Calculated properties

Formula & System & Method & Remark & Result \\
\hline
t-PbZr$_{0.5}$Ti$_{0.5}$O$_3$(001) (space group P4mm) between Ni-terminated NiAl(001) electrodes in short circuit & 17 cation planes thick, ending in (Zr,Ti)O2, ordered alloy, CsCl-type NiAl strained to fit the film, abrupt single-domain model & r2SCAN+rVV10 & not checked against measurements; carriers spilled into the film in r2SCAN+rVV10, so barriers and fields reflect a pinned band edge, not the interface & out-of-plane polarization of the mid-film structure, evaluated at zero field 73.4 μC cm⁻²; electric displacement at the centre of the film 71.1 μC cm⁻² \\
amorphous In-Zn oxide (In:Zn = 1:1) & Zn atom (bonded to 4 O; 3.72 Å from the defect) at an O vacancy (charge +2; the missing O was bonded to 4 In; nearest metals In at 1.7 Å, In at 2.5 Å, In at 2.7 Å, In at 2.7 Å and Zn at 3.5 Å) & r²SCAN & such values missed their lab check; a learned potential made the glass; the structure isn't a minimum in HSE06 & QCC C_Q for Zn-67 -28.6 MHz; quadrupole asymmetry parameter η 0.57 \\
Hf$_{0.75}$Zr$_{0.25}$O$_2$ (polar orthorhombic Pca2₁) doped with Y on 12.5% of the cation sublattice and charge-balanced by vacancies on 3.12% of O sites & unstressed, one Hf$_{21}$Zr$_7$Y$_4$O$_{62}$ special quasi-random structure, single-domain, long axis labelled 1, positive 3 along the polarization relative to the fluorite parent phase & LDA & not checked against measurements & piezoelectric strain coefficient d$_{33}$ -1.8 pm/V; piezoelectric strain coefficient d$_{31}$ 3.1 pm/V; piezoelectric strain coefficient d$_{32}$ -3.1 pm/V; piezoelectric strain coefficient d$_{15}$ 4.3 pm/V; piezoelectric strain coefficient d$_{24}$ 11.8 pm/V; clamped-film piezoelectric coefficient d33,f along c -1.92 pm/V \\
abstraction reaction Sn(CH$_3$)$_4$ + H → Sn(CH$_2$)(CH$_3$)$_3$ + H$_2$ in the gas phase & - & ωB97X-D3(BJ) & - & entropy of activation at 298 K and 1 bar (doublet pathway, from separated reactants) -76.5 J/(mol K); ZPE contribution to ΔH‡ relative to the separated reactants on the doublet surface -5.8 kJ/mol \\